When bismuth diselenide (BiSe2) (space group C2/m) (carriers: holes) is calculated with HSE06, the smallest principal hole effective mass in HSE06 without spin-orbit coupling is 0.19 mₑ, the maximum directional hole effective mass (HSE06, without spin–orbit coupling) is 1.97 mₑ, the assured m*_DOS,h (HSE06, no SOC) is 0.63 mₑ, the hole Fermi surface complexity factor (HSE06, no SOC) is 3.2, the assured hole Fermi surface complexity factor (HSE06, without SOC) is 3.2 and the smallest same-k energy spacing of the two uppermost valence bands near the band edge in HSE06 without spin-orbit interaction is 0.13 eV.

We ran HSE06 on KPd2O3 (space group R-3m) (carriers: holes) and found that its smallest principal hole effective mass in HSE06 without spin-orbit coupling is 1.58 mₑ, its assured m*_DOS,h (HSE06, no SOC) is 4.97 mₑ, its hole Fermi surface complexity factor (HSE06, no SOC) is 5.1, its assured hole Fermi surface complexity factor (HSE06, without SOC) is 4.0 and its smallest same-k energy spacing of the two uppermost valence bands near the band edge in HSE06 without spin-orbit interaction is 0.00 eV.